With DFT-PBE, we obtain for monoclinic YSc4Al2N7 (Cm) (remark: doubtful: it includes the strain energy of another functional's geometry) an energy of formation of -1.55 eV/atom.
Calculations on orthorhombic SnSi3Ge4 (Amm2) with DFT-PBE yield an energy of formation of 0.32 eV/atom.
With optB88-vdW, we obtain for HfZrMoW3 (R3m) (remark: doubtful: it includes the strain energy of another functional's geometry) an energy of formation of -0.15 eV/atom.
With vdW-DF, we obtain for SnGe4Te5 (Cm) an energy of formation of -0.17 eV/atom.
With r2SCAN+rVV10, we obtain for monoclinic TaAsP (C2/m) (remark: doubtful: it includes the strain energy of another functional's geometry) an energy of formation of -0.65 eV/atom.
Calculations on monoclinic BiSbAs2SeTe5 (Cm) with PBE+D3(BJ) yield an energy of formation of -0.07 eV/atom.
With SevenNet-l3i5+D3(BJ) (machine-learned potential), we obtain for cubic Ag8S3O (F-43m) an energy of formation of 0.08 eV/atom.
Calculations on orthorhombic W2Se3Te (Pmc21) with PET-OMat-S+D3(BJ) (machine-learned potential) yield an energy of formation of -0.42 eV/atom.